{"compound": "4H-SiC", "space_group": "P63mc", "system": "-3.6% biaxial strain in the (0001) plane, other dimensions held", "method": "SCAN+rVV10", "theoretical lowest direct bandgap [eV]": 3.636, "measured": "unstrained SiC (cubic, F-43m): smallest direct gap = 6.0 eV (300 K)"}
{"compound": "HgIn4As4Te", "space_group": "R3m", "method": "DFT-PBEsol", "enthalpy of formation [eV per atom]": -0.17}
{"compound": "Co4AlNb", "space_group": "No. 216", "method": "DFT-HSE06", "DOS near E_F (about ±0.2 eV) [states/eV per atom]": 0.564}
{"compound": "In5AgLa", "space_group": "No. 123", "method": "DFT-PBEsol", "electrical resistivity at 300 K [μΩ-cm]": 20.3}